First-principles data

Compound	System	Theory	Remark	ΔE_seg from the slab center, negative if favorable [eV per Sc]
unsupported w-AlN(101̄0) film (P6_3mc, 6 cation layers)	dopants in the surface cation layer: 1 Sc for Al in a bare 3×2 cell of 92 Å²	r2SCAN on r2SCAN+rVV10 geometries	the same calculation in r2SCAN+rVV10 missed its lab check	-1.144
a free-standing (100) film of 6 cation layers cut from polar orthorhombic (Pca21) HfO2	polar axis c, 1×2 cell, bare, doped with 2 Sc for Hf and 1 O vacancy per 51 Å² cell, dopants in the outermost cation layer	r2SCAN+rVV10	this method missed its lab check; the doped film is only metastable with the dopants in the middle; includes a rearrangement of a face with the dopants in the middle	-0.698
free-standing Hf₀.₅Zr₀.₅O₂ slab (parent phase: monoclinic P21/c, orientation: (001), cation layers: 6)	Hf and Zr in alternate planes, 2×1 cell, bare, doped with 2 Sc for Hf and 1 O vacancy per 53 Å² cell, dopants in the second cation layer at the face with the lower vacuum level before doping	PBEsol on r2SCAN+rVV10 geometries	the same calculation in r2SCAN+rVV10 missed its lab check	-0.168